DFT results

tetragonal Al₂Zr₉Sc (P4/mmm) was studied in r²SCAN, where its states at the Fermi level per eV per atom of its element (Sc 3d) equals 0.90, its states at the Fermi level per eV per atom of its element (Zr 4d) equals 1.03 and its states at the Fermi level per eV per atom of its element (Al 3p) equals 0.38.

Within r²SCAN, monoclinic MgLa₃ (C2/m) is found to have a states at the Fermi level per eV per atom of its element (La 5d) of 1.02 and a states at the Fermi level per eV per atom of its element (La 4f) of 0.11.